## Al2Sb3 [P3m1, no. 156], treated as non-magnetic
r2SCAN+rVV10 results
volume: 29.6 Å³ per atom